Computed values

crystal & symmetry & theory & calculated band gap [eV] \\
\hline
Y$_3$MgRh$_2$ & Ibam & DFT-r2SCAN & 0.00 \\